tetragonal Ba1 Cu1 Ge3 (space group I4mm) was studied in DFT-PBEsol, where its bulk elastic modulus equals 70 GPa. Within PET-OMAD-S (machine-learned potential), tetragonal Sb1 Te1 Y2 (space group P4/mmm) is found to have a bulk elastic modulus of 64 GPa. Within hybrid DFT (HSE06), tetragonal Al1 B3 W8 (space group P422) is found to have a bulk elastic modulus of 327 GPa. Within Stillinger-Weber (force field), Zn5SSe3Te (space group Imm2) is found to have a bulk elastic modulus of 77 GPa. tetragonal C4 Mo1 Ta4 (space group I4/m) was studied in hybrid DFT (HSE06), where its bulk elastic modulus equals 306 GPa. trigonal Ag2 Pb1 S2 (space group P-3m1) was studied in DFT (r2SCAN), where its bulk elastic modulus equals 65 GPa. monoclinic Al3 C1 N2 Ti6 (space group Cm) was studied in MACE-MPA-0 (machine-learned potential), where its bulk elastic modulus equals 149 GPa. Within MACE-MPA-0 (machine-learned potential), rhombohedral Al3 Sr2 Zn1 (space group R-3m) is found to have a bulk elastic modulus of 42 GPa. Within rVV10, trigonal S2 Se4 W2 Zr1 (space group P-3m1) is found to have a bulk elastic modulus of 43 GPa. Sb3AlSe2S2Te2 (space group Cm) was studied in PET-OMat-S+D3(BJ) (machine-learned potential), where its bulk elastic modulus equals 28 GPa. orthorhombic Ga4 Hf1 Pt2 Zr1 (space group Amm2) was studied in DFT-PBEsol, where its bulk elastic modulus equals 160 GPa. Within hybrid DFT (HSE06), hexagonal B1 C1 Ta2 (space group P-6m2) is found to have a bulk elastic modulus of 238 GPa.